Task: estimate the hybrid DFT (HSE06) result for B on La's site in hexagonal La2O3 (space group P-3m1) (remark: this charge state isn't settled).
Answer: distance from the B atom to its nearest neighbour, O (charge 0) 1.39 Å, displacement of the B atom from the lattice site (charge 0) 1.36 Å, distance from the B atom to its nearest neighbour, O (charge -1) 1.38 Å, displacement of the B atom from the lattice site (charge -1) 1.32 Å, distance from the B atom to its nearest neighbour, O (charge -4) 1.33 Å and displacement of the B atom from the lattice site (charge -4) 1.71 Å

Q: What does HSE06-D3//r2SCAN+rVV10 give for PH3 on the rutile GeO2 (110) surface, bare (intact molecule, surface coverage 0.93 nm^-2) (remark: not checked against measurements; depends on the slab's thickness)?
A: The adsorption energy (negative if bound) is -1.28 eV.

Q: What does HSE06 ΔSCF on r2SCAN+rVV10 geometries give for a surface Al atom (bonded to 3 O, and to S of the adsorbate; 0.5 Å above the adsorbate-free surface's top heavy atom) beside intact adsorbed COS on clean α-Al2O3(0001) slab (adsorbate coverage of 0.73 per nm²) (remark: its lab check passed, but had no case like this; its calibration, in a metal, may not carry over)?
A: The core-level Al 2p3/2 binding energy (from the vacuum level of the adsorbate-free surface, calibrated to one measured line) is 79.12 eV.

Q: What does RPBE//rev-vdW-DF2 give for an adlayer of TiCp on Si/Ti-terminated Ti5Si3(0001) (1.44 nm² cell) (remark: not checked against measurements)?
A: The mean formation energy per adsorbate (2.1 per nm², against Ti(s), CH4(g) and H2(g)) is 4.42 eV and the mean formation energy per adsorbate (3.5 per nm², against Ti(s), CH4(g) and H2(g)) is 5.36 eV.

Q: What does PBE0-D3(BJ)/SMD//B3LYP-D4 give for Al–As bond oxidation in Al(OH)2(H2O)-AsH2 (AlAs cluster model) by aqueous Br2 (3 additional explicit water molecules, 1 M etchant, stepwise oxidation) (remark: this method missed its lab check; rough, as its top isn't a saddle; the metal has fewer neighbors than in many solids, so may react far more easily than its film; the metal may hold too few waters; ωB97M-V's barriers on metals are below measured ones)?
A: The Gibbs energy barrier at 25 °C (largest rise from the reactants or any minimum reached first) is 1.0 kJ/mol and the log10 of the Eyring rate per bond in s⁻¹ (25 °C, 1 mol/L of etchant) is 12.6.

Q: What does DFT (r2SCAN) give for an O atom (bonded to 2 In and 1 Ga; 3.90 Å from the defect) at interstitial H (charge +1; as a hydroxyl; nearest metals Ga at 2.5 Å, Zn at 2.5 Å, Zn at 2.6 Å, In at 2.8 Å and Ga at 3.0 Å) in amorphous In-Ga-Zn-O (In:Ga:Zn = 1:2:1) (remark: not checked against measurements; a learned potential made the glass; without the cell's charged background, about 0.2 eV higher per unit of positive charge; with the core hole its sign may differ)?
A: The initial-state O 1s binding-energy shift (relative to its element's mean in the defect-free film) is 0.00 eV and the initial-state O 1s binding-energy shift (relative to the same atom without the defect) is 0.03 eV.

Task: estimate the DFT (r2SCAN) result for an isolated Ni atom dissolved in a-SiOₓ of composition x = 1.75 (charge state +2, ground-state site in each structural model, averaged over models) (remark: the glass is a bond-switching model).
Answer: net spin moment 2 μB

Task: estimate the G0W0@r2SCAN + r2SCAN+rVV10 relaxation energies result for Br on Sb's site in zinc-blende GaSb (space group F-43m) (remark: an unsure finite-size correction; not converged with the cell's size; spin-orbit coupling matters here, and is left out; not checked against measurements).
Answer: transition level above valence band (+1/0) 0.94 eV

Q: What does optB88-vdW on rev-vdW-DF2 geometries give for an ordered monolayer of the carboxylic acid C12H24O3 (R-COOH → RCOO* + ½ H2, R = 11-hydroxyundecyl) on clean NiAl(110) (remark: not checked against measurements; a small difference, which magnifies errors)?
A: The reaction energy per added molecule (on going from 3.46 to 4.33 per nm², negative if favourable) is -3.2 eV.

Task: estimate the rev-vdW-DF2 result for the band of the bend of IrH bonded to 9 Ir and Si (the lower in wavenumber of 2 such; one mode per cell) at the reacting site after the step SiH3* → SiH2* + H* (earlier: SiH4 dissociates at its bond to H) on Ir(111) with no preadsorbed species (cell covering 1.0 square nanometres) (remark: such values missed their lab check in r2SCAN+rVV10; one H had left the Si atom beforehand, which the equation doesn't show; the product may have lower forms).
Answer: harmonic wavenumber 321 cm-1

Task: estimate the HSE06-D3(BJ)//r2SCAN+rVV10 with a CCSD(T) cluster correction result for the etch step (*N)2(*NH)SiCl + HF(g) + H2O(g) → (*N)2SiClF + *NH2 + H2O(g) (HF breaking the Si-N back bond (to *NH), with H2O as the proton's relay) on β-Si3N4(0001) with a mixed termination of 6.0 NH and 6.0 Cl per nm² (computational cell spanning 1.50 nm² in the surface plane) (remark: not checked against measurements).
Answer: co-adsorption energy of both molecules before reaction (negative if bound) -0.60 eV

Task: estimate the PBEsol ΔSCF on r2SCAN+rVV10 geometries result for an N atom (in C10H31N5Ta; bonded to H, 2 C and Ta) of reacted Ta(NMe2)5 (turned into C10H31N5Ta (with H from the slab, on O)) on am-SiO2 with a surface OH concentration of 4.1 per nm² (adsorbate coverage of 0.69 per nm²) (remark: not checked against measurements; one small patch, and a learned potential made the glass; the surface is metastable, as it has a lower form; other products may be lower).
Answer: core-level N 1s binding-energy shift (relative to N bonded to 2 C and Ta in gaseous Ta(NMe2)5, a mean over 5 such atoms) 1.88 eV

Task: estimate the PBEsol ΔSCF on r2SCAN geometries result for Os(Si) in 4H-CSi (4H polytype, charge 0, on the Si site with 4 C at 1.89 to 1.90 Å, atom: Si with 4 C at 1.86 to 1.89 Å, 3.1 Å from the defect) (remark: such values missed their lab check; the frozen core may make Si's shifts 10 to 20% too large).
Answer: core-level Si 2p binding-energy shift (relative to the same site in the perfect crystal) -0.14 eV and core-level Si 2p binding-energy shift (relative to the mean over Si's sites in the perfect crystal) -0.16 eV

Q: What does r2SCAN+rVV10 give for initially bare ZrN(100) in which 2.4 N per nm² have been substituted by O (simulation cell with a 0.84 nm² cross-section parallel to the surface)?
A: The mean Bader charge (added O bonded to 5 Zr) is -1.52 e and the mean O-Zr bond length (added O bonded to 5 Zr) is 2.374 Å.

Q: What does DFT (PBEsol) give for the band of the Si-Cl stretch of Cl bonded to Si (mixed with the motion of the slab's own bonds; one mode per cell) at the reacting site after the step GaCl3(g) → GaCl2* + Cl* (at two bonded surface atoms (bare Si and bare Si)) on Si(110) surface with all other sites capped by H (cell covering 1.3 square nanometres) (remark: not checked against measurements; the product may have lower forms; rough, from few k-points)?
A: The infrared intensity (per cell, summed over both in-plane directions) is 26 km/mol.

Task: estimate the RPBE//rev-vdW-DF2 result for the reaction Ta(CH3)3Cl2(g) + (CH3)2NNH2(g) → TaN(s) + HCN(g) + H2(g) + 4 CH3(g) + 2 HCl(g) (remark: this method missed its lab check, putting depositions too far uphill).
Answer: electronic reaction energy 6.55 eV, reaction free energy with each gas at 1 bar (200 °C) 1.71 eV, reaction free energy with each gas at 1 bar (300 °C) 0.90 eV and reaction free energy with each gas at 1 bar (400 °C) 0.08 eV

Q: What does DFT (r2SCAN) give for Ag on Si's site in Si2CN4 (space group Aea2)?
A: The distance from the Ag atom to its nearest neighbour, C (charge +2) is 1.95 Å, the displacement of the Ag atom from the lattice site (charge +2) is 1.87 Å, the distance from the Ag atom to its nearest neighbour, C (charge +1) is 1.94 Å, the displacement of the Ag atom from the lattice site (charge +1) is 1.94 Å, the distance from the Ag atom to its nearest neighbour, N (charge -2) is 2.06 Å and the displacement of the Ag atom from the lattice site (charge -2) is 0.68 Å.

Task: estimate the DFT (r2SCAN) result for substitutional C on an O site with added F near the amorphous SiO2/amorphous InGaZnO4 interface (distance from interface 1 into the amorphous InGaZnO4: 1.7 Å) (remark: one site in one model; one charge is only metastable; the glass itself may hold the carrier; the passivant doesn't stay bonded at the defect; includes a wider rearrangement of the stack; the same calculation in HSE06 missed its lab check).
Answer: transition level above valence band of amorphous InGaZnO4 (+1/0) 1.72 eV and transition level above valence band of amorphous InGaZnO4 (0/-1) 1.77 eV

Q: What does r2SCAN+rVV10 give for polar orthorhombic (Pca21) HfO2 with In on 6.25% of the cation sites and compensating vacancies on 1.56% of the O sites ((001) film at +2% biaxial strain, one quasi-random Hf30In2O63 cell, uniform polarization reversal with the polar and spacer layers swapping roles) (remark: not checked against measurements)?
A: The energy of the reversed state relative to the start, with the dopants left in place is 2.3 meV per formula unit and the spontaneous polarization (half the charge switched along c) is 43.8 μC/cm².

Task: estimate the r2SCAN+rVV10//rev-vdW-DF2 result for the reaction Ru(PhEt)(chd)* + O* → Ru(cyclo[C(CH2CH2)CHCHCHCHCH])(chd)* + OH* on Ru(10-15) precovered with 5.9 O per nm² (1.69 nm² cell, PhEt: ethylbenzene, chd: 1,3-cyclohexadiene) (remark: the same calculation in rev-vdW-DF2 missed its lab check on clean surfaces' barriers; the barrier may be far too high, as the path may not begin at the reactant's lowest pose; the layer rearranges into a higher form than its reference, and a lower one may exist; the search may have missed a lower arrangement of the layer; the clean surface was searched harder than the layer; the clean surface's cell may differ in width).
Answer: energy of the transition state less that on the clean surface, both relative to the gas 3.89 eV

Task: estimate the hybrid DFT (HSE06) result for N(i) in c-In2O3 (spin state with total moment 0 μB for defect charge +3 and 1 μB for defect charge +2) (remark: from an extrapolated curve; such barriers missed their lab check, and real ones can be far lower).
Answer: classical capture barrier from the configuration-coordinate curves (electron capture at charge +3) 0.00 eV and Marcus capture barrier (electron capture at charge +3) 0.00 eV

Task: estimate the DFT (r2SCAN) result for a Zn atom (bonded to 4 O; 3.27 Å from the defect) at an O vacancy holding two H (charge +2; as one H on metal and a hydroxyl; the missing O was bonded to 4 Zn; nearest metals Zn at 1.9 Å, Zn at 1.9 Å, Zn at 2.1 Å, Zn at 3.2 Å and Zn at 3.4 Å) in amorphous indium-zinc oxide (1:3 In:Zn) (remark: not checked against measurements; a learned potential made the glass; without the cell's charged background, about 0.2 eV higher per unit of positive charge; with the core hole its sign may differ).
Answer: initial-state Zn 1s binding-energy shift (relative to its element's mean in the defect-free film) -0.14 eV and initial-state Zn 1s binding-energy shift (relative to the same atom without the defect) 0.11 eV

Task: estimate the LAK on r2SCAN geometries result for a Zn atom (neighbours O at 1.94, 1.97 and 2.03 Å; H at 1.67 Å; nearest metal Zn at 2.91 Å; 1.67 Å from the defect) at interstitial H (charge -1; as H on metal; nearest metals Zn at 1.7 Å, Ga at 1.8 Å, In at 2.6 Å, Ga at 3.0 Å and Zn at 3.0 Å) in amorphous In-Ga-Zn oxide (In:Ga:Zn = 2:1:3) (remark: such values missed their lab check; a learned potential made the glass; usually not the lowest form at this charge).
Answer: quadrupole coupling C_Q of ⁶⁷Zn 14.2 MHz and field-gradient asymmetry η 0.80

Task: estimate the rev-vdW-DF2 on r2SCAN+rVV10 geometries result for free-standing graphene with a four-atom hole (one C and its three neighbours) whose 6 rim atoms each carry one H (repeating cell of 74 sheet atoms).
Answer: net spin moment 2 μB